Simulation summary

formula & space group & theory & remark & calculated VBM–CBM gap [eV] \\
\hline
K4H3Br & P-3m1 & DFT-HSE06 & - & 4.27 \\
SnHfF6 & C2/m & DFT-HSE06 & - & 5.78 \\
Ba3SrBe2O6 & P-3m1 & DFT-HSE06 & - & 3.68 \\
PaK2RbS4 & P2/m & DFT-HSE06 & - & 2.74 \\
Ca4Al2Si2O11 & C2 & DFT-HSE06 & - & 6.57 \\
BiCe2Tl3S6 & C2/m & DFT-HSE06 & - & 1.83 \\
Re2RbCs3O8 & C2/m & DFT-HSE06 & - & 2.25 \\
SbB3O6 & C2 & GW (G0W0 from r²SCAN) & - & 6.56 \\
Zn3Ca4F14 & P-62m & DFT-HSE06 & - & 7.51 \\
GaPtMg2O6 & R3 & DFT-HSE06 & - & 0.20 \\
BaAuSe3 & P21/m & DFT-HSE06 & - & 0.00 \\
TbBS3 & Pna21 & DFT-HSE06 & 4f levels left out & 3.30 \\